beta-cristobalite-type germanium dioxide (I-42d) was studied in HSE06+BSE, where its electron–hole binding energy of the lowest direct excitonic state equals 1.147 eV, its E_opt (first bright exciton) equals 4.838 eV and its n(589 nm) with excitonic effects equals 1.733. In experiments on GeO2 (quartz, P3121), the refractive index is 1.735.
LiNbO3-type ZnTiO3 (R3c) (-4.5% uniaxial strain along [0001], other dimensions held) was studied in HSE06+BSE, where its electron–hole binding energy of the lowest direct excitonic state equals 0.439 eV, its E_opt (first bright exciton) equals 4.268 eV and its n(589 nm) with excitonic effects equals 2.474.
Within HSE06+BSE, β-SrCN2 (R-3m) is found to have an electron–hole binding energy of the lowest direct excitonic state of 1.315 eV and a n(589 nm) with excitonic effects of 1.905.
Within HSE06+BSE, Sr2AlO3H (I4mm) ((110) biaxial strain, ε = +1.5%) is found to have an electron–hole binding energy of the lowest direct excitonic state of 0.639 eV, an E_opt (first bright exciton) of 5.132 eV and a n(589 nm) with excitonic effects of 2.021.
RbKAlF5 (Pmmm) was studied in HSE06+BSE, where its electron–hole binding energy of the lowest direct excitonic state equals 1.753 eV, its E_opt (first bright exciton) equals 7.112 eV and its n(589 nm) with excitonic effects equals 1.427.
SiH3Br (Cmc21) (at 2 GPa) was studied in evGW+BSE, where its electron–hole binding energy of the lowest direct excitonic state equals 1.015 eV, its E_opt (first bright exciton) equals 7.132 eV and its n(589 nm) with excitonic effects equals 1.786.
sodium tin trichloride (R3c) was studied in HSE06+BSE, where its electron–hole binding energy of the lowest direct excitonic state equals 0.936 eV, its E_opt (first bright exciton) equals 3.566 eV and its n(589 nm) with excitonic effects equals 2.092.
lithium tetrafluoroborate (Cmcm) was studied in HSE06+BSE, where its electron–hole binding energy of the lowest direct excitonic state equals 2.355 eV, its E_opt (first bright exciton) equals 8.818 eV and its n(589 nm) with excitonic effects equals 1.361.